formula & system & theory & remark & result \\
\hline
CH₃-terminated α-cristobalite SiO₂(101) (4.9 Si-CH₃/nm²) & surface C atom (bonded to 3 H, and to N of the adsorbate; 1.9 Å above the adsorbate-free surface's top heavy atom) beside reacted N2O (turned into CH3N2O (with CH3 from the slab, on Si)), coverage 0.61 per nm² & r2SCAN ΔSCF on r2SCAN+rVV10 geometries & its lab check passed, but had no case like this; other products may be lower & C 1s core-electron binding energy (CEBE) from the adsorbate-free substrate's vacuum level on a scale anchored to one measured line 291.24 eV \\
uncovered (0001) face of cobalt & C atom (in C3H9Si; bonded to 3 H and Si; one of 3 alike) of reacted SiHMe3 (split into C3H9Si (on Co) and H (on Co)), coverage 1.19 per nm² & PBEsol ΔSCF on r2SCAN+rVV10 geometries & its lab check passed, but had no case like this; other products may be lower & C 1s BE (vs. EF, one-point calibration to experiment) 283.41 eV \\
hydroxylated wz-ZnO(0001) (5.6 μ-OH nm⁻²) & C atom (in C2H5O3Zn; bonded to 3 H and C) of the adsorbed product of the step O-ZnEt* + O3 → O-Zn(OOOEt)* (earlier: ZnEt2 binds at O-H and loses Et as C2H6), coverage 0.92 per nm² & r2SCAN ΔSCF on r2SCAN+rVV10 geometries & its lab check passed, but had no case like this; the slab has an unscreened polarization field; the slab's own field lowers the top's lines by roughly 0.2 eV against the substrate's; the product may have lower forms & C 1s core-electron binding energy (CEBE) from the adsorbate-free substrate's vacuum level on a scale anchored to one measured line 288.50 eV \\
bare AlN(10-10) & C atom (in C4H12NSi; bonded to 3 H and N; one of 2 alike) of reacted SiMe2(NMe2)2 (split into C4H12NSi (on Al and N) and C2H6N (on Al)), coverage 1.08 per nm² & r2SCAN ΔSCF on r2SCAN+rVV10 geometries & its lab check passed, but had no case like this; other products may be lower & C 1s core-electron binding energy (CEBE) from the adsorbate-free substrate's vacuum level on a scale anchored to one measured line 291.00 eV \\
bare Rh(111) & C atom (in CO; bonded to O, and to 3 Rh of the surface) of reacted COS (split into CO (on Rh) and S (on Rh)), coverage 1.01 per nm² & PBEsol ΔSCF on r2SCAN+rVV10 geometries & its lab check passed, but had no case like this; other products may be lower & C 1s BE (vs. EF, one-point calibration to experiment) 285.38 eV \\
bare Mo(110) & C atom (in C2H6Al; bonded to 3 H and Al) of the adsorbed product of the step AlMe3 → AlMe2* + Me*, coverage 0.89 per nm² & RPBE ΔSCF on r2SCAN+rVV10 geometries & its lab check passed, but had no case like this; the product may have lower forms & C 1s BE (vs. EF, one-point calibration to experiment) 283.40 eV \\
uncovered (111) face of iridium & C atom (in C6H18N3Sn; bonded to 3 H and N; one of 6 alike) of reacted Sn(NMe2)4 (split into C6H18N3Sn (on Ir) and C2H6N (on Ir)), coverage 0.98 per nm² & RPBE ΔSCF on r2SCAN+rVV10 geometries & its lab check passed, but had no case like this; other products may be lower & C 1s BE (vs. EF, one-point calibration to experiment) 285.27 eV \\
clean amorphous InGaZnO₄ & C atom (bonded to 3 H and C) of intact adsorbed Pt(MeCp)Me3, coverage 0.86 per nm² & PBEsol ΔSCF on r2SCAN+rVV10 geometries & its lab check passed, but had no case like this; one small patch, and a learned potential made the glass & C 1s core-electron binding energy (CEBE) from the adsorbate-free substrate's vacuum level on a scale anchored to one measured line 290.98 eV \\
gaseous N,N'-di-tert-butylacetamidine (HtBu-amd) & C atom (bonded to N and 3 C; C-N 1.47 Å, C-C 1.53 Å), isolated molecule & r2SCAN ΔSCF on r2SCAN+rVV10 geometries & - & C 1s binding energy (referenced to the vacuum level, calibrated to one measured line) 291.44 eV; carbon 1s core-electron binding energy shift (ΔCEBE) from C bonded to 4 H in gaseous CH₄ 0.60 eV; C 1s CLS in the initial-state approximation, relative to C bonded to 4 H in an isolated CH₄ molecule 1.80 eV; electronic relaxation part of the carbon 1s XPS shift, referenced to C attached to 4 H in CH₄ vapour -1.20 eV \\
uncovered (111) face of platinum & C atom (in C5MoO5; bonded to O and Mo, and to Pt of the surface; one of 3 alike) of the adsorbed product of the step Mo(CO)6 → Mo(CO)5* + CO*, coverage 0.94 per nm² & RPBE ΔSCF on r2SCAN+rVV10 geometries & its lab check passed, but had no case like this; the program warned about the relaxation's electronic state; the product may have lower forms & C 1s BE (vs. EF, one-point calibration to experiment) 285.33 eV \\
clean GaAs(110) slab & C atom (bonded to 3 H and Si; one of 3 alike) of intact adsorbed SiMe3(NMe2), coverage 0.74 per nm² & PBEsol ΔSCF on r2SCAN+rVV10 geometries & its lab check passed, but had no case like this & C 1s core-electron binding energy (CEBE) from the adsorbate-free substrate's vacuum level on a scale anchored to one measured line 289.58 eV \\
bare Si(100) p(2×2) surface with tilted dimers & C atom (in C9H24HfN3; bonded to 2 H, N and C; one of 3 alike) of the adsorbed product of the step Hf(NEtMe)4 → Hf(NEtMe)3* + NEtMe*, coverage 0.85 per nm² & HSE06 ΔSCF on r2SCAN+rVV10 geometries & its lab check passed, but had no case like this; the product may have lower forms & C 1s core-electron binding energy (CEBE) from the adsorbate-free substrate's vacuum level on a scale anchored to one measured line 291.01 eV \\
uncovered (0001) face of ruthenium & C atom (in C2H6N; bonded to 3 H and N; one of 2 alike) of reacted W(NtBu)2(NMe2)2 (split into C10H24N3W (on Ru) and C2H6N (on Ru)), coverage 0.63 per nm² & RPBE ΔSCF on r2SCAN+rVV10 geometries & its lab check passed, but had no case like this; other products may be lower & C 1s BE (vs. EF, one-point calibration to experiment) 285.00 eV \\
uncovered (111) face of aluminum & C atom (in C2H5; bonded to 3 H and C) of reacted ZnEt2 (split into C2H5Zn (on Al) and C2H5 (on Al)), coverage 0.91 per nm² & PBEsol ΔSCF on r2SCAN+rVV10 geometries & its lab check passed, but had no case like this; other products may be lower & C 1s BE (vs. EF, one-point calibration to experiment) 284.41 eV \\
gaseous triisopropoxoaluminium (Al(OiPr)3) & C atom (bonded to 3 H and C; one of 6 alike), isolated molecule & r2SCAN ΔSCF on r2SCAN+rVV10 geometries & its lab check passed, but lacked some of these elements & C 1s binding energy (referenced to the vacuum level, calibrated to one measured line) 290.27 eV; carbon 1s core-electron binding energy shift (ΔCEBE) from C bonded to 4 H in gaseous CH₄ -0.57 eV; C 1s CLS in the initial-state approximation, relative to C bonded to 4 H in an isolated CH₄ molecule 0.14 eV; electronic relaxation part of the carbon 1s XPS shift, referenced to C attached to 4 H in CH₄ vapour -0.71 eV \\
adsorbate-free (111) surface of CoSi₂ with Si/Co/Si as its top three atomic layers & C atom (in CO; bonded to O, and to Co of the surface) of reacted Co(CO)3(NO) (split into C2CoNO3 (on Co and Si) and CO (on Co)), coverage 0.91 per nm² & RPBE ΔSCF on r2SCAN+rVV10 geometries & its lab check passed, but had no case like this; other products may be lower & C 1s BE (vs. EF, one-point calibration to experiment) 285.83 eV \\
gaseous dicarbonyl(cyclopentadienyl)(ethyl)ruthenium (RuCpEt(CO)2) & C atom (bonded to O and Ru; one of 2 alike), isolated molecule & HSE06 ΔSCF on r2SCAN+rVV10 geometries & its lab check passed, but lacked some of these elements & C 1s binding energy (referenced to the vacuum level, calibrated to one measured line) 293.11 eV; carbon 1s core-electron binding energy shift (ΔCEBE) from C bonded to 4 H in gaseous CH₄ 2.27 eV \\
amorphous HfO₂ with 6.7 OH groups/nm² & C atom (bonded to 3 H and In; one of 3 alike) of intact adsorbed InMe3, coverage 0.84 per nm² & HSE06 ΔSCF on r2SCAN+rVV10 geometries & its lab check passed, but had no case like this; one small patch, and a learned potential made the glass & C 1s core-electron binding energy (CEBE) from the adsorbate-free substrate's vacuum level on a scale anchored to one measured line 287.31 eV \\
clean α-Al₂O₃(0001) & C atom (in C2H7OSi; bonded to 3 H and Si; one of 2 alike) of reacted SiMe3(OH) (split into C2H7OSi (on Al and O) and CH3 (on Al)), coverage 0.73 per nm² & PBEsol ΔSCF on r2SCAN+rVV10 geometries & its lab check passed, but had no case like this; other products may be lower & C 1s core-electron binding energy (CEBE) from the adsorbate-free substrate's vacuum level on a scale anchored to one measured line 289.52 eV \\
TiSi₂(001) (Strukturbericht C54, clean surface) & C atom (bonded to 3 H and Pt; one of 2 alike) of intact adsorbed Pt(MeCp)Me3, coverage 0.64 per nm² & PBEsol ΔSCF on r2SCAN+rVV10 geometries & its lab check passed, but had no case like this; the thin slab distorts; the surface is metastable, as it has a lower form; partly dissociated, with a bond stretched by over 18%; at best metastable, as a reacted form is lower & C 1s BE (vs. EF, one-point calibration to experiment) 283.36 eV \\
gaseous trimethyl(trimethylphosphine)gold (AuMe3(PMe3)) & C atom (bonded to 3 H and Au; one of 3 alike), isolated molecule & RPBE ΔSCF on r2SCAN+rVV10 geometries & its lab check passed, but lacked some of these elements & C 1s binding energy (referenced to the vacuum level, calibrated to one measured line) 288.62 eV; carbon 1s core-electron binding energy shift (ΔCEBE) from C bonded to 4 H in gaseous CH₄ -2.22 eV \\
clean NiAl(110) slab & C atom (bonded to H and 2 C, and to Ni of the surface) of intact adsorbed hexafluoroacetylacetone (enol), coverage 1.08 per nm² & r2SCAN ΔSCF on r2SCAN+rVV10 geometries & its lab check passed, but had no case like this & C 1s BE (vs. EF, one-point calibration to experiment) 284.56 eV \\
gaseous pyridine & C atom (bonded to H and 2 C; the higher in binding energy of 2 such), isolated molecule & r2SCAN ΔSCF on r2SCAN+rVV10 geometries & - & C 1s binding energy (referenced to the vacuum level, calibrated to one measured line) 291.01 eV; carbon 1s core-electron binding energy shift (ΔCEBE) from C bonded to 4 H in gaseous CH₄ 0.17 eV; C 1s CLS in the initial-state approximation, relative to C bonded to 4 H in an isolated CH₄ molecule 1.33 eV; electronic relaxation part of the carbon 1s XPS shift, referenced to C attached to 4 H in CH₄ vapour -1.16 eV \\
bare InP(110) & C atom (bonded to H and 2 C) of intact adsorbed acetylacetone (enol), coverage 0.68 per nm² & HSE06 ΔSCF on r2SCAN+rVV10 geometries & its lab check passed, but had no case like this; less sure, as electrons probably drifted into a level that the hole pulls down & C 1s core-electron binding energy (CEBE) from the adsorbate-free substrate's vacuum level on a scale anchored to one measured line 289.99 eV \\
gaseous propene & C atom (bonded to 3 H and C), isolated molecule & HSE06 ΔSCF on r2SCAN+rVV10 geometries & - & C 1s binding energy (referenced to the vacuum level, calibrated to one measured line) 290.88 eV; carbon 1s core-electron binding energy shift (ΔCEBE) from C bonded to 4 H in gaseous CH₄ 0.04 eV \\
bare W(110) & C atom (bonded to H and 2 O, and to W of the surface) of intact adsorbed HCOOH, coverage 0.88 per nm² & RPBE ΔSCF on r2SCAN+rVV10 geometries & its lab check passed, but had no case like this & C 1s BE (vs. EF, one-point calibration to experiment) 286.35 eV \\
hydroxylated monoclinic ZrO₂(1̄11) surface (4.5 bridging OH/nm²) & C atom (in C9H24N3Zr; bonded to 3 H and N; one of 3 alike) of the adsorbed product of the step O-H* + Zr(NEtMe)4 → O-Zr(NEtMe)3* + HNEtMe, coverage 0.75 per nm² & PBEsol ΔSCF on r2SCAN+rVV10 geometries & its lab check passed, but had no case like this; the product may have lower forms & C 1s core-electron binding energy (CEBE) from the adsorbate-free substrate's vacuum level on a scale anchored to one measured line 289.89 eV \\
bare GaN(10-10) & C atom (in CH3; bonded to 3 H, and to N of the surface) of reacted InMe3 (split into CH3In (on Ga and N), CH3 (on N) and CH3 (on Ga)), coverage 1.01 per nm² & HSE06 ΔSCF on r2SCAN+rVV10 geometries & its lab check passed, but had no case like this; other products may be lower & C 1s core-electron binding energy (CEBE) from the adsorbate-free substrate's vacuum level on a scale anchored to one measured line 290.73 eV \\
gaseous methoxo(methyl)bis(methylcyclopentadienyl)hafnium (Hf(MeCp)2Me(OMe)) & C atom (bonded to 3 C and Hf; one of 2 alike), isolated molecule & HSE06 ΔSCF on r2SCAN+rVV10 geometries & its lab check passed, but lacked some of these elements & C 1s binding energy (referenced to the vacuum level, calibrated to one measured line) 290.07 eV; carbon 1s core-electron binding energy shift (ΔCEBE) from C bonded to 4 H in gaseous CH₄ -0.77 eV \\
uncovered (110) face of tantalum & C atom (in CH3O; bonded to 3 H and O) of reacted MeOH (split into CH3O (on Ta) and H (on Ta)), coverage 0.81 per nm² & r2SCAN ΔSCF on r2SCAN+rVV10 geometries & other products may be lower & C 1s BE (vs. EF, one-point calibration to experiment) 286.31 eV \\
gaseous (2,4-dimethylpentadienyl)(ethylcyclopentadienyl)ruthenium (Ru(EtCp)(dmpd)) & C atom (bonded to H, 2 C and Ru; C-C 1.43 Å, C-Ru 2.19 Å; one of 2 alike), isolated molecule & HSE06 ΔSCF on r2SCAN+rVV10 geometries & its lab check passed, but lacked some of these elements & C 1s binding energy (referenced to the vacuum level, calibrated to one measured line) 289.93 eV; carbon 1s core-electron binding energy shift (ΔCEBE) from C bonded to 4 H in gaseous CH₄ -0.91 eV \\
clean RuAl(110) slab & C atom (bonded to H and 2 C, and to Ru of the surface; one of 2 alike) of intact adsorbed pyrrole, coverage 1.00 per nm² & RPBE ΔSCF on r2SCAN+rVV10 geometries & its lab check passed, but had no case like this & C 1s BE (vs. EF, one-point calibration to experiment) 284.15 eV \\